Simulation summary

Calculations on monoclinic SrMg11Pd [C2/m, No. 12] with r²SCAN yield an imaginary part of the dielectric constant due to interband transitions at 0.5 eV of 133, an imaginary part of the dielectric constant due to interband transitions at 0.75 eV of 63, an imaginary part of the dielectric constant due to interband transitions at 1 eV of 36, an imaginary part of the dielectric constant due to interband transitions at 1.25 eV of 27, an imaginary part of the dielectric constant due to interband transitions at 1.5 eV of 23 and an imaginary part of the dielectric constant due to interband transitions at 2 eV of 13.
With r²SCAN, we obtain for orthorhombic NbFeNiIr [Pmmm, No. 47] a DOS(EF) (with SOC) of 0.40 per eV per atom and a cohesive energy including spin-orbit coupling of 5.79 eV per atom.
With r2SCAN+rVV10, we obtain for monoclinic BaAgN [C2/m, No. 12] an avg. Im ε_inter for λ from 800 to 2500 nm of 17.
With r2SCAN+rVV10, we obtain for monoclinic Au2GeV2Se4 [P21/c, No. 14] an average Au Bader charge of -0.26 e, an average Ge Bader charge of 0.62 e, an average V Bader charge of 1.33 e and an average Se Bader charge of -0.69 e.
With r²SCAN, we obtain for orthorhombic La3NiRu [Pmmn, No. 59] a 4d-projected electron count per Ru site in the occupied bands of 7.4 and a barycentre of the filled part of the Ru 4d band referenced to the Fermi energy of -1.93 eV.
With r2SCAN+rVV10, we obtain for monoclinic Ag2PbOsCl8 [P2/m, No. 10] a mean Ag Bader volume of 19.5 Å³, a mean Pb Bader volume of 23.8 Å³, a mean Os Bader volume of 13.8 Å³ and a mean Cl Bader volume of 26.9 Å³.
Calculations on hexagonal VAlB4 [P6/mmm, No. 191] with r²SCAN yield a worst-axis ρ0λ of 26.8 ×10⁻¹⁶ Ω m².
With r²SCAN, we obtain for triclinic Mg2Zr5O12 [P-1, No. 2] a hole mass along an axis tilted 17° from [110] of 2.9 m₀, a hole effective mass at 8 degrees from the direction perpendicular to the ab plane of 6.2 m₀ and a hole mass along an axis tilted 18° from [1−10] of 9.8 m₀.